Simulation summary

## WAcO4Br in C2/m, No. 12
r2SCAN meta-GGA results
formation energy from the elements: -2.80 eV/atom

## NiCa2As2 in Cmc21, No. 36
r2SCAN meta-GGA results
formation energy from the elements: -0.98 eV/atom